{"compound": "a Si dangling bond (backed by two Si and one O) near the interface of HfO2/SiO2 on Si(001)", "system": "0.5 Å into the Si from interface 4, the lower (001) face of Si against SiO2, total charge 0, reaction: Si-H + H′2 → Si-H′ + HH′", "method": "HSE06 + transition-state theory with a kT/h prefactor", "remark": "one path at one site in one model; the reactants have a lower arrangement; this method missed its lab check", "decadic logarithm of the forward rate constant in 1/s, corrected for zero-point energy, at 125 °C": -7.4, "decadic logarithm of the forward rate constant in 1/s, corrected for zero-point energy, at 400 °C": 1.1}